DFT results

r2SCAN on r2SCAN+rVV10 geometries run on pristine copper (111) substrate, surface Cu atom (bonded to 9 Cu, and to Ru of the adsorbate; level with the adsorbate-free surface's top heavy atom) beside reacted tricarbonyl(1,3-cyclohexadiene)ruthenium (split into C8H8O2Ru (on Cu) and CO (on Cu)), surface coverage 1.14 nm⁻² (remark: other products may be lower) finished: Bader charge of Cu (ground state) = -0.06 e, Bader charge of Cu (with the core hole, counting its charge) = 0.44 e
r²SCAN run on single interstitial Cu atom in a-Ge2As3Se5, charge state q = -1, lowest-energy site per supercell, averaged over supercells (remark: a learned potential made the glass; the guest binds to a flaw of the glass in some cells) finished: Bader charge of Cu = 0.33 e, net spin moment = 0 μB
r²SCAN run on an extra Cu atom in organosilicate glass (SiCOH) with one methyl group to three Si, charge 0, mean over cells (remark: the glass is a bond-switching model) finished: Bader charge of Cu (at the start of migration) = 0.25 e, net spin moment (at the start of migration) = 1 μB, distance from Cu to its nearest atom (at the start of migration) = 1.90 Å, strain energy of the glass (at the start of migration) = 1.65 eV
r²SCAN run on single Cu atom inserted into an amorphous SiCN:H network with 21 at.% H, charge state q = +2, lowest-energy site per supercell, averaged over supercells (remark: the glass is a bond-switching model; the guest binds to a flaw of the glass in some cells; an electronic state is unsure) finished: Bader charge of Cu = 0.78 e, net spin moment = 1 μB
r²SCAN run on single interstitial Cu atom in a-Nb2O5, charge state q = +1, lowest-energy site per supercell, averaged over supercells (remark: a learned potential made the glass) finished: Bader charge of Cu = 0.83 e, net spin moment = 0 μB
r²SCAN run on WC (space group P-6m2), vacancy-mediated migration of Cu, replacing carbon, with a carbon-site vacancy as its partner finished: Bader charge of Cu (in the lowest state) = -0.57 e, magnetic moment of Cu (in the lowest state) = 0.0 μB, relaxation volume (in the lowest state) = 8.4 Å³, shortest Cu-W distance (in the lowest state) = 2.30 Å, shortest Cu-C distance (in the lowest state) = 2.84 Å
r2SCAN+rVV10 run on one Cu atom on free-standing pristine monolayer 1H-WSe2, at 4% biaxial tension, where it lands finished: Bader charge of Cu = 0.44 e, shortest Cu-Se distance = 2.33 Å, shortest Cu-W distance = 2.65 Å
r²SCAN run on single interstitial Cu atom in a-Ga2O3, charge state q = +2, lowest-energy site per supercell, averaged over supercells (remark: a learned potential made the glass) finished: Bader charge of Cu = 1.15 e, net spin moment = 1 μB
r²SCAN run on single interstitial Cu atom in a-La2Si2O7, charge state q = +1, lowest-energy site per supercell, averaged over supercells (remark: a learned potential made the glass) finished: Bader charge of Cu = 0.62 e, net spin moment = 0 μB
r²SCAN run on Ta5N6 (space group P63/mcm), Cu migration by the interstitial mechanism finished: Bader charge of Cu (in the lowest state) = 0.77 e, magnetic moment of Cu (in the lowest state) = 0.0 μB, relaxation volume (in the lowest state) = 4.8 Å³, shortest Cu-N distance (in the lowest state) = 2.18 Å
r²SCAN run on extra Cu atom in porous organosilicate glass (SiCOH) with two methyl groups to three Si, charge state 0, averaged over cells (remark: the glass is a bond-switching model) finished: Bader charge of Cu (at the transition state of migration) = 0.06 e, net spin moment (at the transition state of migration) = 1 μB, distance from Cu to its nearest atom (at the transition state of migration) = 2.22 Å, strain energy of the glass (at the transition state of migration) = 0.02 eV
r²SCAN run on single interstitial Cu atom in a-Na2Si2O5, charge state q = +2, lowest-energy site per supercell, averaged over supercells (remark: a learned potential made the glass) finished: Bader charge of Cu = 1.19 e, net spin moment = 1 μB
r²SCAN run on CoSi2 (space group Fm-3m), Cu on Co's site finished: Bader charge of Cu = -0.86 e, magnetic moment of Cu = 0.0 μB, relaxation volume = 3.2 Å³, shortest Cu-Si distance = 2.37 Å
r²SCAN run on single Cu interstitial in densified amorphous SiO2, charge state q = 0, lowest-energy site per supercell, averaged over supercells (remark: the glass is a bond-switching model) finished: Bader charge of Cu = 0.60 e, net spin moment = 1 μB
r2SCAN+rVV10 run on single copper atom on free-standing graphene with a divacancy whose 4 rim carbons each carry one H, at its adsorption site finished: Bader charge of Cu = 0.18 e, Hirshfeld moment of Cu = 0.54 μB, net spin moment = 1 μB, shortest Cu-C distance = 1.97 Å
r2SCAN+rVV10 run on single Cu atom on unsupported 1H-phase WS2 monolayer with one substitutional O at an upper-face S site, adsorbed from above finished: Bader charge of Cu = 0.39 e, Hirshfeld moment of Cu = 0.41 μB, net spin moment = 1 μB, shortest Cu-O distance = 2.15 Å, shortest Cu-S distance = 2.28 Å, shortest Cu-W distance = 2.76 Å
r²SCAN run on single Cu atom inserted into an amorphous SiCN:H network with 39 at.% H, charge state +1, averaged over cells (remark: the glass is a bond-switching model) finished: Bader charge of Cu (at the start of migration) = 0.49 e, net spin moment (at the start of migration) = 0 μB, distance from Cu to its nearest atom (at the start of migration) = 1.67 Å, strain energy of the glass (at the start of migration) = 1.21 eV
r2SCAN (VASP) run on Si (space group Fd-3m), Cu interstitial at an extrinsic (111) SF, in the q = +1 charge state finished: Bader charge of Cu (on the lowest site in or beside the fault) = 0.2 e, shortest Cu-Si distance (on the lowest site in or beside the fault) = 2.413 Å, Bader charge of Cu (far from the fault) = 0.2 e, shortest Cu-Si distance (far from the fault) = 2.414 Å
r²SCAN run on TiN (space group Fm-3m), diffusion of interstitial Cu finished: Bader charge of Cu (at the transition state) = 0.36 e, magnetic moment of Cu (at the transition state) = 0.0 μB, relaxation volume (at the transition state) = 18.6 Å³, shortest Cu-N distance (at the transition state) = 1.77 Å, shortest Cu-Ti distance (at the transition state) = 2.08 Å
r²SCAN run on single interstitial Cu atom in a-GeO2, charge state 0, averaged over cells (remark: a learned potential made the glass) finished: Bader charge of Cu (at the start of migration) = 1.25 e, net spin moment (at the start of migration) = 1 μB, distance from Cu to its nearest atom (at the start of migration) = 1.83 Å, strain energy of the glass (at the start of migration) = 5.50 eV
r²SCAN run on Cu_Ti substitutional defect in amorphous TiN, averaged over the different sites (remark: a learned potential made the glass) finished: Bader charge of Cu = 0.55 e, Bader volume of Cu = 12.1 Å³, magnetic moment of Cu = 0.0 μB, distance from Cu to its nearest atom = 1.96 Å
r2SCAN+rVV10 run on Cu/GaSe monolayer with one upper-face Se monovacancy (one Cu atom, no substrate), adsorbed from above finished: Bader charge of Cu = -0.17 e, Hirshfeld moment of Cu = 0.22 μB, net spin moment = 1 μB, shortest Cu-Ga distance = 2.35 Å
r²SCAN run on single interstitial Cu atom in a-In2O3, charge state q = +1, lowest-energy site per supercell, averaged over supercells (remark: a learned potential made the glass; charge or spin leaves the guest in some cells) finished: Bader charge of Cu = 0.98 e, net spin moment = 0 μB
r²SCAN run on V2N (space group P-31m), diffusion of interstitial Cu finished: Bader charge of Cu (at the transition state) = -0.52 e, magnetic moment of Cu (at the transition state) = 0.0 μB, relaxation volume (at the transition state) = 11.9 Å³, shortest Cu-V distance (at the transition state) = 2.08 Å, shortest Cu-N distance (at the transition state) = 2.50 Å
r²SCAN run on InN (space group P6_3mc), copper interstitial at the I2 intrinsic stacking fault on the (0001) plane, in the q = +1 charge state finished: Bader charge of Cu (on the lowest site in the fault) = 0.42 e, distance from Cu to its nearest atom (on the lowest site in the fault) = 2.113 Å, Bader charge of Cu (far from the fault) = 0.41 e, distance from Cu to its nearest atom (far from the fault) = 2.066 Å
r²SCAN run on NbN (space group P-6m2), diffusion of interstitial Cu finished: Bader charge of Cu (at the transition state) = -0.32 e, magnetic moment of Cu (at the transition state) = 0.0 μB, relaxation volume (at the transition state) = 18.1 Å³, shortest Cu-N distance (at the transition state) = 1.78 Å, shortest Cu-Nb distance (at the transition state) = 2.21 Å
r²SCAN run on WN (space group Pm-3m), diffusion of interstitial Cu finished: Bader charge of Cu (at the transition state) = -0.40 e, magnetic moment of Cu (at the transition state) = 0.0 μB, relaxation volume (at the transition state) = 14.5 Å³, shortest Cu-W distance (at the transition state) = 2.32 Å, shortest Cu-N distance (at the transition state) = 2.88 Å
r²SCAN run on cuprite (Cu2O), Cu monovacancy, charge -1, atom: Cu with 2 O at 1.84 Å, 3.0 Å from the defect finished: Bader charge of Cu (ground state) = 0.57 e, change in the Bader charge of Cu (from the perfect crystal) = 0.02 e
r2SCAN (VASP) run on Ge (space group Fd-3m), Cu interstitial at the (111) intrinsic stacking fault, in the q = +1 charge state finished: Bader charge of Cu (on the lowest site in the fault) = 0.1 e, shortest Cu-Ge distance (on the lowest site in the fault) = 2.453 Å, Bader charge of Cu (far from the fault) = 0.1 e, shortest Cu-Ge distance (far from the fault) = 2.455 Å
r²SCAN run on single interstitial Cu atom in a-Zn2SiO4, charge state +2, averaged over cells (remark: a learned potential made the glass) finished: Bader charge of Cu (at the start of migration) = 1.15 e, net spin moment (at the start of migration) = 1 μB, distance from Cu to its nearest atom (at the start of migration) = 1.83 Å, strain energy of the glass (at the start of migration) = 2.50 eV
r²SCAN run on GaN (space group P63mc), interstitial Cu at the prismatic stacking fault on (11-20), with a shift of 1/2[1-101], charge +1 finished: Bader charge of Cu (on the lowest site in the fault) = 0.46 e, distance from Cu to its nearest atom (on the lowest site in the fault) = 1.93 Å, Bader charge of Cu (far from the fault) = 0.46 e, distance from Cu to its nearest atom (far from the fault) = 1.991 Å
r²SCAN run on an extra Cu atom in amorphous LaAlO3, charge 0, mean over cells (remark: a learned potential made the glass; charge or spin leaves the guest in some cells) finished: Bader charge of Cu (at the start of migration) = 0.24 e, net spin moment (at the start of migration) = 1 μB, distance from Cu to its nearest atom (at the start of migration) = 1.85 Å, strain energy of the glass (at the start of migration) = 0.84 eV